First-principles data

At the r2SCAN+rVV10 level, GeH₄ on an initially clean (111) surface of CoSi₂, topmost layers Si-Co-Si (coverage 0.91 per nm², intact) (remark: not checked against measurements; at best metastable, as a reacted form is lower in r2SCAN+rVV10) shows an E_ads (negative for stable adsorption) of -0.21 eV. At the rev-vdW-DF2 level, Sc(cyclo[CCHCHCHCH])Cp adsorbed on Sc/Si-terminated ScSi(010) (axes c < a < b) (remark: this method missed its lab check; the program warned about an electronic state) shows a ΔEf (vs. Sc(s), CH₄(g), H₂(g)) of 7.73 eV. At the binary-encounter-Bethe (BEB) theory on Hartree-Fock orbitals with an ωB97M-V threshold level, gaseous GaFBr (name: bromofluorogallium) (remark: not checked against measurements) shows a peak value of the total electron ionisation cross-section Q_ion of 7.43 Å² and an electron energy at the peak of the ionisation cross section of 76 eV. At the r2SCAN+rVV10 level, GaN:La (16.7 cat%), layered hexagonal structure with the layers fixed flat (clamped to the wurtzite phase's (0001) plane at +2% biaxial strain, one quasi-random Ga40La8N48 cell) (remark: not checked against measurements) shows an energy above the wurtzite film of 392.8 meV per formula unit. According to CCSD(T)//ωB97X-D3(BJ), the gas-phase EI fragmentation GaH₂(OH₂) + e⁻ → [GaH(OH₂)]⁺ + H + 2e⁻ (remark: not checked against measurements) has a thermochemical onset at 0 K of 9.18 eV. At the DFT-r2SCAN level, an O atom (bonded to 1 In, 1 Ga and 2 Zn; 2.76 Å from the defect) at an O vacancy (charge +2; the missing O was bonded to 1 In and 2 Ga; nearest metals Ga at 2.1 Å, In at 2.2 Å, Ga at 2.4 Å, Zn at 3.0 Å and Ga at 3.0 Å) in amorphous InGaZnO4 (cooled at 270 K/ps) (remark: not checked against measurements; a learned potential made the glass; includes a lasting rearrangement of the glass; without the cell's charged background, about 0.2 eV higher per unit of positive charge; with the core hole its sign may differ) shows a ΔEB(O 1s, initial state) with respect to the pristine-film O average of 0.44 eV and a ΔEB(O 1s, initial state) with respect to the same site in the defect-free cell of -0.12 eV. According to ωB97M-V/SMD//B3LYP-D4, the intermediate in the aqueous cleavage of the Si-N bond of Si(OH)3-N(SiH3)2 (a cluster model of silicon nitride) by NH3 (3 further explicit waters, etchant at 1 mol/L, associative path; at this point: adduct) has a Si-N WBO (bond to leaving group) of 0.32, an IAO charge on the central Si atom of 1.81 e and a leaving-nitrogen IAO charge of -1.11 e. According to r2SCAN + T-matrix and Boltzmann transport, antimony substituting for boron in cubic boron arsenide (neutral, 1e20 defects/cm³) (remark: this method missed its lab check; rough, as its electronic state depends on the k-points; rough, as an atom is too loosely held to be harmonic) has an avg. phonon-defect scattering rate (ΔIFC only, f = 1.5 THz) of 480 ns⁻¹, an avg. phonon-defect scattering rate (ΔIFC only, f = 2 THz) of 21 ns⁻¹, an avg. phonon-defect scattering rate (ΔIFC only, f = 3 THz) of 69 ns⁻¹, an avg. phonon-defect scattering rate (ΔIFC only, f = 4 THz) of 69 ns⁻¹, an avg. phonon-defect scattering rate (ΔIFC only, f = 6 THz) of 71 ns⁻¹ and an avg. phonon-defect scattering rate (ΔIFC only, f = 8 THz) of 67 ns⁻¹.